the reaction (Cp)* → cyclo[CCHCHCHCH]* + H* on Si-terminated CoSi2(111) precovered with 16.1 Si per nm², 1.12 nm² cell by RPBE//rev-vdW-DF2 (remark: the barrier may be too high, as the path starts above the reactants' lowest state) → activation energy from the adsorbed reactant 1.38 eV, reverse activation barrier from the separately adsorbed products 1.15 eV, change in apparent activation energy relative to the clean surface, both measured from the gas phase 0.36 eV